Calculated properties

Crystal & Symmetry & Case & Theory & Remark & Result \\
\hline
tetragonal Ge$_9$Si & I$\bar{4}$ & neutral Ge on the Si site, 40 atoms/cell & WC & - & calculated energy gap between occupied and unoccupied states 0.176 eV \\
orthorhombic Ge$_3$Si & Pmmn & neutral Ge vacancy (next to 3 Ge and 1 Si), 32 atoms/cell & r2SCAN+rVV10 & - & calculated energy gap between occupied and unoccupied states 0.000 eV \\
Ca2Al2O5 & Ima2 & Ce substituting for Ca, 1 in 8 & HISS & - & calculated energy gap between occupied and unoccupied states 1.317 eV; net μ$_{spin}$ per cell 2 μ_B; highest spin magnetic moment among all atomic sites 1.002 μ_B \\
Ca3Y3AgS8 & R-3m & neutral Y vacancy, 30-atom cell & DFT-LDA & - & calculated energy gap between occupied and unoccupied states 0.000 eV \\
thortveitite (scandium disilicate) & C2/m & Er incorporated on the Sc sublattice, sublattice concentration 1/8 & HSE12s & - & calculated energy gap between occupied and unoccupied states 6.998 eV; net μ$_{spin}$ per cell 3 μ_B; highest spin magnetic moment among all atomic sites 2.962 μ_B \\
monoclinic Ca$_4$AuAgN$_2$ & Pm & - & HSE06 hybrid DFT & - & calculated energy gap between occupied and unoccupied states 0.000 eV \\
monoclinic Hg$_7$Se$_2$Te$_5$ & Cm & - & HSE06 hybrid DFT & - & calculated energy gap between occupied and unoccupied states 0.000 eV \\
orthorhombic calcium orthostannate (Ca$_2$SnO$_4$) & Pbam & Rh incorporated on the Ca sublattice, sublattice concentration 1/8 & B3LYP & - & calculated energy gap between occupied and unoccupied states 2.925 eV; net μ$_{spin}$ per cell 3 μ_B; highest spin magnetic moment among all atomic sites 2.355 μ_B \\
orthorhombic Ag$_3$PTe$_4$ & Pmn2$_1$ & Br incorporated on the Te sublattice (site 3 of 3), doped with 6.25% bromine & HSE06 hybrid DFT & - & calculated energy gap between occupied and unoccupied states 0.000 eV \\
rhombohedral VMo$_2$CrO$_6$ & R3 & - & mBEEF & doubtful & calculated energy gap between occupied and unoccupied states 0.000 eV \\
La3CuO6 & Cmc21 & neutral O vacancy (site 2 of 4), 40-atom cell & revPBE0 & - & calculated energy gap between occupied and unoccupied states 2.696 eV; net μ$_{spin}$ per cell 6 μ_B; highest spin magnetic moment among all atomic sites 0.954 μ_B \\
orthorhombic InBiO$_4$ & Cmmm & S incorporated on the O sublattice (next to 2 Bi and 1 In), sublattice concentration 1/16 & DFT-LDA & doubtful: the k-points may have missed a band edge, or a crossing of bands & calculated energy gap between occupied and unoccupied states 0.026 eV \\
ordered In0.25Ga0.25Al0.5P & R3m & neutral phosphorus vacancy defect (Vac_P) (next to 1 Al and 3 In), supercell size: 32 atoms & PBE0 & - & calculated energy gap between occupied and unoccupied states 0.000 eV \\
rhombohedral CaCrF$_6$ & R$\bar{3}$ & - & HSE06 hybrid DFT & - & calculated energy gap between occupied and unoccupied states 3.221 eV; highest spin magnetic moment among all atomic sites 1.742 μ_B \\
barium lanthanum ruthenium oxide Ba2LaRuO6 & No. 2 & Ge on the O site (site 2 of 3), site fraction 1/18 & CAM-B3LYP & not the ground state & calculated energy gap between occupied and unoccupied states 4.208 eV; net μ$_{spin}$ per cell 7 μ_B; highest spin magnetic moment among all atomic sites 1.895 μ_B \\
Pb3Zr2TiO9 & Cm & Bi substituting for Zr, 1 in 6 & DD-RSH-CAM & - & calculated energy gap between occupied and unoccupied states 2.042 eV; net μ$_{spin}$ per cell 1 μ_B; highest spin magnetic moment among all atomic sites 0.213 μ_B \\